DFT results

aqueous conversion of [Ni(SO4)(H2O)5] (octahedral, triplet, ligand bound by 1 sulfuryl O) to [Ni(SO4)(H2O)4] (octahedral, triplet, ligand bound by 2 sulfuryl O), balanced by liquid water; ligand, in any protonation state: sulfate | LC-ωPBE-D3(BJ)/SMD//B3LYP-D4 with no outer waters (remark: not checked against measurements) | standard Gibbs energy change at 25 °C: 12.4 kJ mol⁻¹